Calculated properties

compound  system  method  remark  pre-reaction complex (PRC) formation energy from the free gas molecule and the empty glass host [eV]
Si4O5N2 glass  reaction Si-O + HCl → Si-Cl + H-O of one molecule with one Si-O bond, at one 1.63 Å bond picked for a low transition state, with the attacked Si bonded to 3 O and 1 N, and the leaving O to 2 Si at an angle of 131° to the bond  r2SCAN+rVV10  not checked against measurements; a learned potential made the glass  -0.45
silicon-rich a-SiN:H ([H] = 13 at.%, cell composition Si52N56H16)  reaction Si-H + HBr → Si-Br + H2 of one molecule with one Si-H bond, at one 1.48 Å bond picked as typical, with the attacked Si bonded to 1 H, 2 N and 1 Si, and the leaving H to 1 Si  PBE0-D3(BJ) on r2SCAN+rVV10 geometries  not checked against measurements; the glass is a bond-switching model; other bonds change too; the molecule is no longer intact at the start  -0.39
a-SiC:H with 42 at.% H (modeled as Si40C44H60)  reaction Si-C + HBr → Si-Br + H-C of one molecule with one Si-C bond, at one 1.9 Å bond picked for a low transition state, with the attacked Si bonded to 4 C, and the leaving C to 4 Si at angles of 84°, 104° and 136° to the bond  r2SCAN+rVV10  not checked against measurements; the glass is a bond-switching model; the molecule is no longer intact at the start  -0.05
non-crystalline SiO2 with 1 mol of OH per 6 mol of Si (simulation cell Si36O75H6)  reaction Si-OH + HBr → Si-Br + H2O of one molecule with one Si-OH bond, at one 1.61 Å bond picked as typical, with the attacked Si bonded to 4 O, and the leaving O to 1 H and 1 Si at an angle of 120° to the bond  PBE0-D3(BJ) on r2SCAN+rVV10 geometries  not checked against measurements; the glass is a bond-switching model  0.82